Calculated properties

Task: estimate the the relaxation of a second structure type (r2SCAN+rVV10) result for AcSb [Fm-3m].
Answer: DFT energy gap shift ΔE_g on adopting the sphalerite (B3) structure 1.53 eV and volume change on transformation to the zinc-blende structure 35.0 %